Crystal	Symmetry	Case	Method	HSE06 band gap of the band structure used [eV]
Al4 As1 Bi3	#215	temperature: 900, bands: hse06, carriers: electrons, doping: 19	r2SCAN's bands fitted to HSE06's (without spin-orbit coupling)	0.63
zincblende beryllium polonide	-	temperature: 600, bands: hse06, carriers: holes, doping: 19	r2SCAN's bands fitted to HSE06's (without spin-orbit coupling)	2.24